crystal & symmetry & method & EFG tensor eigenvalue Vzz for Cs [×10²¹ V/m²] & asymmetry parameter of the electric field gradient at Cs & Cs quadrupolar coupling magnitude [MHz] & frequency of the uppermost Cs NQR line [MHz] & EFG tensor eigenvalue Vzz for Li [×10²¹ V/m²] & asymmetry parameter of the electric field gradient at Li \\
\hline
orthorhombic ordered Cs₀.₅Li₀.₅GdS₂ & Cmcm, orthorhombic & r²SCAN+rVV10 & -4.64 & 0.72 & 0.385 & 0.078 & -0.083 & 0.29 \\